Computed values

diamond (carbon), Ge–vacancy pair, charge 0, spin 1, about D3d symmetry, nucleus: C with 4 C at 1.53 to 1.56 Å, 1.53 Å from the atom with the most spin, mean of 6 alike by r2SCAN on HSE06 geometries (remark: in a test radical the isotropic part was over 25% off the all-electron value) -> isotropic ¹³C hyperfine coupling constant -4.44 MHz, ¹³C anisotropic hyperfine parameter b (A∥ = a + 2b) 0.45 MHz
3C-silicon carbide, complex of N substituting for C and a C antisite on the Si site, 3C polytype, charge 0, spin 1/2, about C3v symmetry, nucleus: C with 4 Si at 1.87 to 1.89 Å, 3.55 Å from the atom with the most spin, mean of 3 alike by HSE06 -> isotropic ¹³C hyperfine coupling constant 8.97 MHz, ¹³C anisotropic hyperfine parameter b (A∥ = a + 2b) 0.22 MHz, net unpaired spin inside the atomic Voronoi polyhedron 0.001 electrons, s-projected spin magnetization within the atom's PAW sphere 0.001 electrons